Crystal & Space group & Functional & C$_{44}$ [GPa] \\
\hline
Janus SnSSe & P3m1 & PBE+D3(BJ) & 10.87 \\